melilite-type CoK2O7V2, nitrogen on the oxygen site (next to 2 V), 1 of 14 replaced
functional: HISS
calculated largest E_g near the Fermi energy: 2.922 eV
calculated gap between the highest occupied and lowest unoccupied levels: 0.034 eV
total magnetic moment per cell: 7 μB
largest local magnetic moment (spin contribution): 2.836 μB

cubic perovskite Cl3CsMn, strontium on the manganese site, 1 of 8 replaced
functional: HSE
calculated largest E_g near the Fermi energy: 5.039 eV
calculated gap between the highest occupied and lowest unoccupied levels: 5.039 eV
total magnetic moment per cell: 5 μB
largest local magnetic moment (spin contribution): 4.629 μB